Simulation summary

We ran hybrid DFT (HSE06) on an O vacancy with added N near the interface of SiO2 on Si(001) (model 3) (1.8 Å into the amorphous SiO2 from interface 1) (remark: one site in one model; the defect moves or rebonds away from this site; its depth differs with its charge; this method missed its lab check) and found that its one third of the trace of the 29Si hyperfine tensor A, atom with the most spin, charge state 0 is -307.8 MHz. We ran B3LYP-D4/C-PCM on the intermediate in the aqueous cleavage of the Sn-O bond of Sn(OH)3-OIn(OH)2(H2O) (a cluster model of an oxide of In, Ga, Zn or Sn, such as IGZO or ITO) by H2O2 (keeping its O-O bond) (3 further explicit waters, etchant at 1 mol/L, a path on which the metal first binds the new group; at this point: with the bond whole and a new group other than water on the metal) and found that its Sn-O bond distance (bond to the leaving group) is 2.146 angstrom.